Calculated properties

[DFT-r2SCAN] NaAgF2 (#11), -1% uniaxial strain along [100]: d_max from Ag to its first coordination shell = 2.871 Å, mean ε_trans = 0.361 %
[DFT-r2SCAN] Sr2Ag2AsPO8 (#38): d_max from Ag to its first coordination shell = 2.555 Å